Calculated properties

compound	symmetry	theory	formation energy [eV per atom]
Nb8RhSb4Si2	I-42m	r²SCAN	-0.54
ZrP2	Pnma	r²SCAN	-1.08
Co3Ga16Y4	P4/mmm	r²SCAN	-0.51
Hg4MgTe5	I-4m2	r2SCAN+rVV10	-0.33
CdInSbTe	I212121	r2SCAN+rVV10	-0.31
Mn3Rb2Te4	Ibam	r²SCAN	-0.94
AlSe	P63/mmc	HSE06+D3	-0.78
Cu2Ga2S3Se	C2	r²SCAN	-0.67